DFT results

bare Mo(110) as against amorphous SiO₂ with 4.1 × 10¹⁴ OH/cm², initial uptake of TaCl5 after the inhibitor (dimethylamino)trimethylsilane (100 Pa; a full layer wherever it stays), gas-phase precursor at a pressure of 10 Pa
functional: transition-state theory on rev-vdW-DF2//r2SCAN+rVV10 (no better than guessing on published processes)
remark: this method missed its lab check on sticking probabilities; first steps on ideal surfaces, not a film's selectivity; one patch of a glass that a learned potential made; the slab has a lower form; this approach missed its lab check on selectivity; uptake on Mo(110) may be too high
log10 of the uptake rate on Mo(110) over that on SiO2 (250 °C): 15.0